DFT results

Task: estimate the DFT (PBE) result for TiWCo4Al2 [P4/mmm] (2 + 2 superlattice).
Answer: crystal density 8.534 g/cm^3, avg. NN distance r_NN 2.528 Å, a 4.162 Å, unit-cell edge length c 11.71 Å, mean nearest-neighbour (NN) distance of titanium for a coordination number of 8 2.554 Å and mean nearest-neighbour (NN) distance of tungsten for a coordination number of 8 2.535 Å